Simulation summary

At the SG4 level, Zn4SeSTe2 (I-4) shows a speed of sound (longitudinal, polycrystalline) of 4.187 km s⁻¹, a transverse sound velocity vt of the polycrystalline aggregate of 2.202 km s⁻¹ and a Debye temperature from elastic constants of 253.9 K.
At the DFT (PBEsol) level, Cd2Si2SbPAs2 (C2) shows a speed of sound (longitudinal, polycrystalline) of 4.648 km s⁻¹, a transverse sound velocity vt of the polycrystalline aggregate of 2.502 km s⁻¹ and a Debye temperature from elastic constants of 286.8 K.
According to r2SCAN meta-GGA, Co5GaB2 (Immm) (remark: doubtful: it relaxed to a cell whose proportions differ from the given one's by over 8%) has a speed of sound (longitudinal, polycrystalline) of 6.444 km s⁻¹, a transverse sound velocity vt of the polycrystalline aggregate of 3.465 km s⁻¹ and a Debye temperature from elastic constants of 537.1 K.
According to PET-OMat-S (machine-learned potential), In3Ga5NAs7 (P1) has a speed of sound (longitudinal, polycrystalline) of 4.003 km s⁻¹, a transverse sound velocity vt of the polycrystalline aggregate of 2.211 km s⁻¹ and a Debye temperature from elastic constants of 261.0 K.